With optB88-vdW, we obtain for a (100)-oriented surface of Ca₂Pt₂Pd₂P₃ (space group I-4m2, tetragonal) (4.1-Å-thick slab) a DOS within ~0.2 eV of EF of 0.527 states/eV per atom.
With r²SCAN+D3(BJ), we obtain for a neutral Te interstitial in Cd4Hg2Se3Te3 (space group P3m1) (36-atom cell, from the pure elements) a formation energy of 1.63 eV.
Calculations on a thin film exposing the (001) face of Ba₂CuP₂O₈ (≈13 Å thick, O → Se substitution at the outermost O sites) with HSE yield an ionisation energy of 6.46 eV.
Calculations on the (100) surface of Mg5LaY2 (space group I4/mmm) (10.6 Å film) with HSE yield a DOS within ~0.2 eV of EF of 0.867 states/eV per atom.